Crystal & Symmetry & System & Method & Remark & Result & experiment \\
\hline
Co4Pt & I4/m & - & r2SCAN meta-GGA & - & ρ$_{calc}$ 12.05 g/cm^3; energy above the convex hull of competing phases 58 meV atom⁻¹; cohesive energy of the solid 4.95 eV atom⁻¹; DOS(E$_{F}$) 0.92 per eV per atom & - \\
rhombohedral Mn1 O6 Ti2 Zn1 & R3, #146 & - & the RPA on the spins' coupling (on r2SCAN+U's orbitals) & too small to rank the orders & energy of antiparallel relative to parallel spins in the random phase approximation -3 meV per magnetic atom & - \\
BaV3O8 & P21/m & - & HSE06 hybrid DFT & - & cell volume per atom 13.6 A^3/atom & - \\
hexagonal LaFe$_{2}$H$_{6}$ (11$\bar{2}$3) surface & P6/mmm & - & r2SCAN meta-GGA & - & γ$_{surf}$ 1.08 J m-2 & - \\
Li2HgGeSe4 & I-42m & - & AFQMC on cohesion (with the RPA's size correction) & - & auxiliary-field QMC cohesive energy E$_{coh}$ 3.047 eV atom⁻¹; fraction of the cohesive energy due to electron correlation 42 % & - \\
triclinic MgCl$_{6}$ (010) surface & P$\bar{1}$ & - & r2SCAN meta-GGA & - & ionization potential 7.47 eV & - \\
hexagonal Ta$_{2}$Fe$_{3}$Ge & P6$_{3}$/mmc & - & r2SCAN meta-GGA & - & bulk modulus K 192 GPa & - \\
monoclinic Sc$_{3}$RhC$_{4}$ & C2/m & - & r2SCAN meta-GGA & - & net magnetic moment μ 0.00 μB per atom & - \\
rhombohedral CsMo$_{6}$Te$_{7}$ & R$\bar{3}$ & - & r2SCAN+DMFT at 600 K with a fixed double counting, paramagnetic & - & PM-state E$_{gap}$ (DMFT) 0.0 eV; DMFT mass enhancement 1/Z 1.06; Sommerfeld coefficient γ per formula unit from DMFT 14.0 mJ/(mol K²); instantaneous local moment (DFT+DMFT) 1.731 μB; long-time local moment from DMFT 0.09 μB & - \\
orthorhombic CsLi$_{2}$Sb & Pmmn & - & derived from AFQMC on cohesion (with the RPA's size correction) & - & electron correlation contribution to the cohesive energy 1.09 eV atom⁻¹ & - \\
FeRh4Ga5 & P4/mmm & - & r2SCAN meta-GGA & - & ρ$_{calc}$ 10.12 g/cm^3; energy above the convex hull of competing phases 44 meV atom⁻¹; cohesive energy of the solid 4.64 eV atom⁻¹; DOS(E$_{F}$) 0.28 per eV per atom & - \\
monoclinic Sr$_{2}$SiS$_{4}$ & P2$_{1}$/m & - & AFQMC on the volume (with the RPA's size correction) & - & auxiliary-field QMC bulk modulus B 39.6 GPa; V$_{0}$ (AFQMC) 24.04 A^3/atom; AFQMC volume correction -2.4 % & - \\
tetragonal SrBe$_{2}$N$_{2}$ & I4/mcm & - & r2SCAN+rVV10 & - & ρ$_{calc}$ 3.78 g/cm^3; energy above the convex hull of competing phases -121 meV atom⁻¹; cohesive energy of the solid 5.13 eV atom⁻¹ & - \\
monoclinic Hg$_{2}$WO$_{4}$ & C2/c & - & r2SCAN+U & - & bulk modulus K 65 GPa & - \\
tetragonal Ag$_{2}$HgGeSe$_{4}$ (001) surface & I$\bar{4}$2m & - & r2SCAN meta-GGA & - & γ$_{surf}$ 0.22 J m-2 & - \\
zinc-blende CdO & - & - & HSE06 hybrid DFT & - & calculated minimum direct band gap 0.99 eV; ρ$_{calc}$ 6.53 g/cm^3 & CdO (Fm-3m): smallest direct gap 2.3 eV (approximate); CdO (rock salt, Fm-3m): density 8.2386 g/cm³ (300 K, X-ray density) \\
cubic Gd$_{3}$InO$_{6}$ & Ia$\bar{3}$ & - & r2SCAN meta-GGA & - & maximum magnetic moment on an individual atom 6.85 μB; net magnetization 0.00 T; ferromagnetic stabilization energy relative to the lowest competing magnetic order -5 meV per magnetic atom & - \\
orthorhombic LiPtZn$_{3}$ (130) surface & Cmcm & - & r2SCAN meta-GGA & - & γ$_{surf}$ 1.10 J m-2 & - \\
tetragonal MgNbH$_{4}$ & P4/mmm & - & r2SCAN meta-GGA & - & formation energy per atom -0.24 eV atom⁻¹ & - \\
TiMn2B4 & Immm & - & r2SCAN meta-GGA & - & bulk modulus K 240 GPa & - \\
hexagonal ordered Sr$_{0.5}$Ca$_{0.5}$P (10$\bar{1}$1) surface & P$\bar{6}$2m & - & r2SCAN meta-GGA & - & γ$_{surf}$ 0.86 J m-2 & - \\
tetragonal Fe$_{3}$Ni$_{13}$ & P4/mmm & - & r2SCAN meta-GGA & - & modulus of elasticity in shear 104 GPa; Young's modulus 269 GPa & - \\
orthorhombic BaZrTe$_{3}$ & Pnma & - & diffusion Monte Carlo on cohesion (with LDA's fixed nodes) & - & E$_{coh}$ (DMC) 4.57 eV atom⁻¹ & - \\
Hf3Se & Cmcm & (112) surface & r2SCAN meta-GGA & - & E$_{vac}$ − E$_{F}$ 3.88 eV & - \\
wurtzite LiBr & P63mc & - & r2SCAN meta-GGA & - & formation energy per atom -1.74 eV atom⁻¹ & LiBr (NaCl type, Fm-3m): formation enthalpy -1.82 eV/atom (298 K) \\
orthorhombic Pr$_{2}$SiP & Cmcm & - & r2SCAN meta-GGA & 4f moments left out & net magnetic moment μ 0.00 μB per atom & - \\
tetragonal CdBe$_{4}$Te$_{5}$ & I$\bar{4}$m2 & - & a photovoltaic cell's simulation (drift-diffusion, with HSE06's gap and AMSET on r2SCAN's bands) & - & optical-to-electrical conversion efficiency under 638 nm laser irradiation 0.00 % & - \\
trigonal SrCd$_{2}$As$_{2}$ & P$\bar{3}$m1 & - & G0W0 from r2SCAN (with r2SCAN's spin-orbit coupling added) & - & calculated direct QP gap (G₀W₀+SOC) 0.91 eV; calculated G₀W₀+SOC gap difference E$_{g}$(direct) − E$_{g}$(fundamental) 0.00 eV & - \\
triclinic InSiS$_{3}$ & P1 & - & r2SCAN meta-GGA & - & bulk modulus K 23 GPa & - \\
Lu2FeAl3 & R-3m & - & r2SCAN meta-GGA & - & net magnetic moment μ 0.42 μB per atom & - \\
monoclinic Mn$_{4}$As$_{3}$ (312) surface & C2/m & - & r2SCAN meta-GGA & - & γ$_{surf}$ 0.78 J m-2 & - \\
orthorhombic P$_{4}$Se$_{5}$ & Pna2$_{1}$ & - & r2SCAN+D4 & - & bulk modulus K 13 GPa & - \\